First-principles data

hybrid DFT (HSE06) gives Ga4SeS3Te2 (space group Cm) (remark: doubtful: it includes the strain energy of another functional's geometry) a Ga2Se2Te–Ga2S2Te mixing energy (I41md endmembers as reference) of 0.787 meV atom⁻¹.